First-principles data

Compound	Space group	System	Functional	Remark	Result
Sc₄Ru₃In	No. 123	-	GGA-PBEsol	-	bulk modulus 133 GPa
NaCoF₆	No. 148	-	r2SCAN+rVV10	-	magnetic moment 0.2 μB per atom
alpha′-Ag₃In	No. 221	+1% [111] uniaxial strain, lateral dimensions fixed	BEEF-vdW	-	density of states within about 0.2 eV of the Fermi level 0.326 states/eV per atom; mean Fermi velocity 11.71 10⁵ m/s
RhPt5	Cmmm	+1.5% biaxial strain in the (010) plane	r²SCAN	-	longest distance from Pt to its first shell of neighbours 2.811 Å; strain normal to the (010) plane -1.967 %
SrOCl	No. 12	-	DD-r2SCANH	-	calculated band gap 6.8 eV
1T-SiTe2	P-3m1	+1% uniaxial strain along [11-20]	HISS+SOC	-	mean Fermi velocity 4.741 10⁵ m/s
Sr2PbO4	P21/m	on the lattice of Sr2GeO4	GGA-PBEsol	without LO-TO splitting	highest zone-center phonon 729 cm⁻¹
AlAsSnSe	No. 156	-	MACE-MPA-0+D3(BJ) (machine-learned potential)	-	bulk modulus 22 GPa
Sn₄Si₃C	No. 156	-	r²SCAN	-	formation energy 0.4 eV per atom
Mg2Zn2SeTe3	Cm	-	r²SCAN	-	hole mass (harmonic mean over directions) 0.362 m_e
Sr₃BiBr₃	No. 221	-	GGA-PBEsol	-	elastic constant C44 10.81 GPa; Poisson's ratio (Hill average) 0.246; longitudinal speed of sound in a polycrystal 3.318 km/s; transverse speed of sound in a polycrystal 1.926 km/s; elastic Debye temperature 190.2 K
Ti₄ZnAlN₂	No. 187	-	GGA-PBEsol	-	elastic constant C33 278.2 GPa; elastic constant C44 116.0 GPa; Poisson's ratio (Hill average) 0.213; longitudinal speed of sound in a polycrystal 7.847 km/s; transverse speed of sound in a polycrystal 4.741 km/s; elastic Debye temperature 667.1 K